Computed values

Task: estimate the r2SCAN with semicore states result for an In atom (bonded to 6 O at 2.09 to 2.42 Å) in low-density amorphous InGaZnO$_4$ (4.75 g/cm³) (quenched sample no. 2, free of defects) (remark: such values missed their lab check, which had only other elements; a learned potential made the glass).
Answer: QCC C_Q for In-115 -304 MHz